Computed values

At the ωB97M-V/C-PCM//B3LYP-D4 level, aqueous Si–C hydrolysis by H2O in SiC or SiCO modeled as a Si(CH2SiH3)(OH)2-CH2SiH3 cluster (extra explicit H2O: 3, medium: pure water, mechanism: direct with no adduct) (remark: this method missed its lab check) shows a relative Gibbs energy of the pre-reactive complex (25 °C, separated reactants as zero) of 7.8 kJ/mol, a Gibbs energy of the transition state relative to the separated reactants (Si-O forms, Si-C breaks and 4 H transfers, 25 °C) of 193.8 kJ/mol and a free energy of the product complex with respect to the isolated reactants at 25 °C of -72.1 kJ/mol.
At the r²SCAN-D4/SMD//B3LYP-D4 level, acid hydrolysis of the Si–N bond in the silicon nitride cluster model Si(NH2)(OH)2-NH2 by H3O⁺ in aqueous solution (3 added explicit waters, c(etchant) = 1 mol/L, along the associative path) (remark: this method missed its lab check) shows a relative Gibbs energy of the pre-reactive complex (25 °C, separated reactants as zero) of -24.3 kJ/mol, a G(TS1) − G(separated reactants) for Si–O formation at 25 °C of -3.4 kJ/mol, a relative Gibbs energy of intermediate 1 (adduct, 25 °C, separated reactants = 0) of -26.1 kJ/mol, a ΔG(IM2) relative to isolated reactants (adduct, T = 25 °C) of -14.5 kJ/mol, a relative free energy ΔG of the adduct INT3 at 25 °C with the separated reactants as reference of -78.9 kJ/mol and a Gibbs free energy of the fourth transition state (Si-N bond cleavage) relative to the separated reactants at 25 °C of -47.2 kJ/mol.